| Crystal | Space group | Case | Theory | Remark | Result | lab value |
|---|---|---|---|---|---|---|
| RbSrCl3 | R-3 | - | r²SCAN | - | high-frequency dielectric constant ε$_∞$ (r2SCAN) 2.32 | - |
| BePtBr$_6$ | P1, #1 | $\mathrm{Li_{Be}}$ | r2SCAN+rVV10, against HSE06's band edges | relaxed again to a volume 8% smaller than its try's | donor CTL below the CB minimum 1.91 eV; acceptor CTL w.r.t. VBM 0.94 eV; distance of the deepest charge transition level from the closer band edge 0.94 eV | - |
| La$_2$Hf$_2$O$_7$ | P2$_1$, #4 | - | r²SCAN | - | mean atomic volume 14.2 Å³ per atom | - |
| AlTi$_{15}$O$_{32}$ | Cmmm, #65 | - | r2SCAN+U | - | bulk elastic modulus 233 GPa | - |
| Na$_2$La$_2$Ag(BO$_3$)$_3$ | Amm2, #38 | - | r²SCAN | - | net spin moment 0.00 μB per atom | - |
| pyrite-type PtAs$_2$ | - | - | HSE06 | - | calculated bandgap energy 0.68 eV | band gap = 0.8 eV (polycrystal, thermal gap, approximate, sintered sample, from 700-1000 K data, resistivity vs temperature) |
| cubic Laves phase ScCo$_2$ | - | - | r²SCAN | - | D$_{calc}$ 6.59 g/cm³; E$_{hull}$ (compound itself excluded from the hull) -49 meV per atom; atomization energy per atom 4.77 eV/atom; D(E$_F$) 0.98 per eV per atom | - |
| SrCa$_4$O$_4$(O$_2$) | I4/mmm, #139 | - | r²SCAN | - | enthalpy of formation -2.88 eV/atom | - |